compound & case & method & Cl-Ca separation at the saddle point (bond formed in the reaction) [Å] & Ti-F separation at the saddle point (bond formed in the reaction) [Å] & r(Ti-Cl) at the TS, bond broken [Å] & length of the shortest of 3 scissile F-Ca bonds in the transition-state geometry [Å] & F–Ca separation at the saddle point (longest of 3 bonds broken in the reaction) [Å] & minimum possible magnitude of the TS imaginary frequency [1/cm] \\
\hline
CaF$_{2}$(111) surface & ligand transfer F* + TiCl4 → Cl* + TiFCl3, which hands Cl to a top Ca atom (originally bonded to 7 F), cell area 1.52 nm² & r2SCAN+rVV10 & 3.42 & 1.89 & 2.34 & 2.26 & 4.45 & 31 \\